DFT results

Task: estimate the DFT-PBE result for AuCsHg [F-43m].
Answer: average volume per atom 44.1 A^3/atom

Task: estimate the r2SCAN+rVV10 result for AuBr7Te [P-1].
Answer: average volume per atom 33.4 A^3/atom